ωB97M-V/SMD//B3LYP-D4 gives the aqueous cleavage of the Al-O bond of Al(OH)2(H2O)-OSi(OH)3 (a cluster model of a silicate of Al) by water (helped by NH3) (3 further explicit waters, etchant at 1 mol/L, hydrolysis) (remark: this method missed its lab check; includes the metal's uptake of water; the metal may hold too few waters; forms with a further bridge, which can be much lower, were left out) an electronic energy of the transition state relative to the separated reactants (Al-O breaks and H transfer) of -41.9 kJ/mol.